NaFeO2 in C2/m, No. 12 by PBEsol => average of the 4 shortest interatomic distances from the Fe site 2.002 Å